Compound, Case, Functional, Remark, "Removal energy (at the easiest site found, with any ligands taken from the surface) [eV]"
"mixed Cl/F-terminated Si(100)-(2×1), made from the one-Cl-per-dimer-atom surface by replacing 5.1 Cl per nm² with F", "removal of one surface atom as SiF(g), A = 1.18 nm² per surface cell", RPBE//r2SCAN+rVV10, not checked against measurements; an upper bound, 5.16